Calculated properties

With r2SCAN, we obtain for the YZrOs₄(10-10) surface (space group P6₃mc) a surface energy per unit area of 2.52 J m-2.

Calculations on the ordered BaSrTa₁.₅Nb₀.₅O₇(011) surface (space group Cm) with r2SCAN yield a surface energy per unit area of 1.10 J m-2.